Computed values

With PBEsol ΔSCF on r2SCAN+rVV10 geometries, we obtain for an Al atom (in AlCl2; bonded to 2 Cl, and to 2 Al of the surface) of the adsorbed product of the step AlCl3 → AlCl2* + Cl* on adsorbate-free Al(111) (0.91 nm⁻² coverage) (remark: not checked against measurements; the product may have lower forms) a XPS chemical shift of Al 2p3/2 vs. Al bonded to 3 Cl in AlCl3(g) (adsorbate-free surface work function added) of -4.90 eV. Calculations on the recoil ejection of F from the surface of Si(110), with one H on each top Si atom, then modified (H replaced by F: 0.8 per nm²) (kick along the outward normal to the F atom, which has 1 F-Si bond to the surface and is outermost, 1.25 nm² cell at 0 K) with HSE06 on r2SCAN geometries (remark: the same calculation in r2SCAN missed its lab check on differences between elements' cohesive energies) yield an unrelaxed binding energy of F (cost of removal as a neutral atom, all atoms fixed) of 5.69 eV. Calculations on the reaction Sc(Me-amd)Cp2* → ScCp2* + Me-amd* on Al/Sc-terminated Al3Sc(111) precovered with 10.3 Sc per nm² (2.03 nm² cell, Me-amd: N,N'-dimethylacetamidinate) with harmonic transition-state theory on r2SCAN+rVV10//rev-vdW-DF2 (remark: the same calculation in rev-vdW-DF2 missed its lab check on clean surfaces' barriers; the barrier may be far too high, as the path may not begin at the reactant's lowest pose; may be too fast, as any rise to the separated fragments isn't counted) yield a log10 of the probability of reaction per surface impingement from the gas at 300 °C of 0.0. Calculations on dissolved Fe in HfC [Fm-3m] (rich limits set by the pure elements or spontaneous vacancies, ignoring other compounds) with optB86b-vdW on r2SCAN geometries (remark: the same calculation in r2SCAN missed its lab check; this route is in doubt) yield an equilibrium activation energy for diffusion by the Hf vacancy mechanism, relative to its most stable site (Hf-rich limit) of 11.22 eV and an activation energy for Hf-vacancy-mediated diffusion at equilibrium under C-rich conditions, referenced to the most stable site of 9.80 eV.